DFT results

Mo (molybdenum) [Im-3m, no. 229], kink in the [-111]-oriented step on the (211) surface, unreconstructed kinked (15 7 10) surface with 11.6 Å terraces and a kink every 8.1 Å, mean over Mo sites with CN = 10 (r_cut = 3.25 Å) / GGA-PBEsol / displacement Δz from the ideal bulk site along the outward normal of the vicinal surface -0.10 angstrom / average bond length change relative to bulk -1.8 % / occupied d-band center relative to the Fermi level -2.40 eV
TiN (titanium(III) nitride) [Fm-3m, no. 225], open step edge running parallel to [11-2] on N-terminated (111) terraces, unreconstructed, one layer high, from the vicinal (243) surface with terraces 8.9 Å wide, lowest-energy edge termination in PBEsol at midway chemical potentials, whose least coordinated atom is N with 3 neighbours, with 1 fewer N atom per period than the crystal and its terraces would have, mean over the N atoms with 3 neighbours within 2.53 Å / GGA-PBEsol / displacement Δz from the ideal bulk site along the outward normal of the vicinal surface -0.17 angstrom / average bond length change relative to bulk -9.2 %
PtSi (platinum monosilicide) [Pnma, no. 62], (101) facet, MnP-type structure (b < a < c), 16.3 Å slab relaxed in a 1×1 cell, cleaved between atomic planes 0.78 Å apart, Si-terminated on both sides, outermost Si atom / r²SCAN (remark: in r2SCAN the structure is unstable, or nearly so, even before it's strained) / atomic displacement along the outward surface normal from the bulk-truncated position -0.29 angstrom / magnitude of the lateral shift from the unrelaxed bulk position 1.88 angstrom / Bader charge 0.72 e / d_min(Si-Pt) 2.484 angstrom
HfSe2 (hafnium(IV) selenide) [P-3m1, no. 164], (0001) facet, 1T polytype, 18.6 Å slab relaxed in a 1×1 surface cell, cleaved between atomic planes 3.10 Å apart, Se-terminated on both sides, surface Se atom / r2SCAN+rVV10 / atomic displacement along the outward surface normal from the bulk-truncated position 0.00 angstrom / magnitude of the lateral shift from the unrelaxed bulk position 0.00 angstrom / Bader charge -1.02 e / d_min(Se-Hf) 2.667 angstrom
Al3Ni2(10-10) surface [P-3m1, no. 164], D513 structure, 17.3 Å slab, relaxed in the 1×1 cell, cut between atomic planes 1.16 Å apart, with Al outermost on one side and Ni and Al on the other, on the side cut with Ni and Al outermost, for the Ni atom 0.96 Å below the outermost atom / r²SCAN / atomic displacement along the outward surface normal from the bulk-truncated position 0.04 angstrom / magnitude of the lateral shift from the unrelaxed bulk position 0.00 angstrom / Bader charge -2.23 e / d_min(Ni-Al) 2.395 angstrom
TiO2 [I41/amd], (001) surface, anatase structure, 19.2 Å slab, relaxed in the 1×1 cell, cut between atomic planes 1.58 Å apart, with O outermost on both sides, for the O atom 2.49 Å below the outermost atom / r²SCAN / atomic displacement along the outward surface normal from the bulk-truncated position 0.00 angstrom / magnitude of the lateral shift from the unrelaxed bulk position 0.11 angstrom / Bader charge -1.17 e / d_min(O-Ti) 1.925 angstrom
Co [P63/mmc], kink in the close-packed steps (A and B in turn) on the (0001) surface, unreconstructed, from the vicinal (-1 3 -2 18) surface with kinks 6.1 Å apart and terraces 7.7 Å wide, mean of the A and B steps, mean over the Co atoms with 11 neighbours within 2.92 Å / GGA-PBEsol / displacement Δz from the ideal bulk site along the outward normal of the vicinal surface 0.04 angstrom / average bond length change relative to bulk -0.2 % / occupied d-band center relative to the Fermi level -2.21 eV / local magnetic moment 1.62 Bohr magnetons
NiSi2, open step along [11-2] on the (111) surface, fluorite structure, unreconstructed, terrace ending in a whole Si-Ni-Si layer, one layer high, from the vicinal (375) surface with terraces 9.5 Å wide, lowest-energy edge termination in PBEsol at midway chemical potentials, whose least coordinated atom is Si with 5 neighbours, with 1 more Si atom per period than the crystal and its terraces would have, mean over the Si atoms with 8 neighbours within 2.80 Å / GGA-PBEsol / displacement Δz from the ideal bulk site along the outward normal of the vicinal surface 0.14 angstrom / average bond length change relative to bulk 0.6 %
ZrB2 [P6/mmm], (10-10) surface, AlB2-type structure, 16.5 Å slab, relaxed in the 1×1 cell, cut between atomic planes 0.91 Å apart, with B outermost on one side and Zr on the other, on the side cut with B outermost, for the B atom 0.52 Å below the outermost atom / r²SCAN (remark: r2SCAN probably overstates the clean faces' magnetism) / atomic displacement along the outward surface normal from the bulk-truncated position 0.08 angstrom / magnitude of the lateral shift from the unrelaxed bulk position 0.00 angstrom / Bader charge -0.06 e / closest B–B separation 1.668 angstrom
Rh (elemental rhodium) [Fm-3m, no. 225], kink in the [011]-oriented step on the (100) surface, non-reconstructed (29 -5 3) vicinal model, 10.7 Å between kinks, 9.7 Å terraces, Rh site with CN = 9 for r_cut = 3.20 Å / GGA-PBEsol / displacement Δz from the ideal bulk site along the outward normal of the vicinal surface 0.00 angstrom / average bond length change relative to bulk -0.6 % / occupied d-band center relative to the Fermi level -2.57 eV
Ti (titanium) [P63/mmc, no. 194], open ledge with line direction [1-100] on the (0001)-oriented surface, vicinal (1 1 -2 11), 8.0 Å terraces, step height 1 ML, no reconstruction, avg. of 2 alternating steps, avg. over Ti sites with CN = 11 for r_cut = 3.41 Å / GGA-PBEsol / displacement Δz from the ideal bulk site along the outward normal of the vicinal surface -0.04 angstrom / average bond length change relative to bulk -1.4 % / occupied d-band center relative to the Fermi level -1.25 eV
IrSi (iridium monosilicide) [Pnma, no. 62], (101) facet, MnP structure type, b < a < c setting, 16.6 Å thick slab, 1×1 relaxation cell, cut across an interplanar spacing of 0.98 Å, both faces Si-terminated, for the Si atom 0.17 Å beneath the outermost atom / r²SCAN / atomic displacement along the outward surface normal from the bulk-truncated position -0.08 angstrom / magnitude of the lateral shift from the unrelaxed bulk position 0.06 angstrom / Bader charge 1.04 e / d_min(Si-Ir) 2.39 angstrom
RuTi [Pm-3m], (100) surface, 15.3 Å slab, relaxed in the 1×1 cell, cut between atomic planes 1.53 Å apart, with Ti outermost on one side and Ru on the other, on the side cut with Ru outermost, for the outermost Ru atom / r²SCAN (remark: r2SCAN probably overstates the clean faces' magnetism) / atomic displacement along the outward surface normal from the bulk-truncated position -0.21 angstrom / magnitude of the lateral shift from the unrelaxed bulk position 0.00 angstrom / Bader charge -0.90 e / d_min(Ru-Ti) 2.503 angstrom / local magnetic moment 0.00 Bohr magnetons
BeCu(211) surface [Pm-3m, no. 221], outermost Cu atom of a 16.4 Å thick slab, relaxed 1×1 surface cell, cleaved between atomic planes spaced 1.09 Å apart, both surfaces Cu/Be-terminated / r²SCAN / atomic displacement along the outward surface normal from the bulk-truncated position -0.16 angstrom / magnitude of the lateral shift from the unrelaxed bulk position 0.07 angstrom / Bader charge -1.32 e / d_min(Cu-Be) 2.217 angstrom
TiSi [Pnma], (100) surface, FeB-type structure, axes b < c < a, 19.5 Å slab, relaxed in the 1×1 cell, cut between atomic planes 0.96 Å apart, with Ti outermost on both sides, for the Si atom 0.33 Å below the outermost atom / r²SCAN (remark: r2SCAN probably overstates the clean faces' magnetism) / atomic displacement along the outward surface normal from the bulk-truncated position 0.18 angstrom / magnitude of the lateral shift from the unrelaxed bulk position 0.10 angstrom / Bader charge -0.81 e / closest Si–Si separation 2.364 angstrom